rMS-RPBEl run on ScPt5Sb (P4/mmm, No. 123) finished: mean density of states in a window of roughly ±0.2 eV centred on EF = 0.169 states/eV per atom
DFT (LDA) run on TaWMo4RhIr (Pmm2, No. 25) finished: mean density of states in a window of roughly ±0.2 eV centred on EF = 1.144 states/eV per atom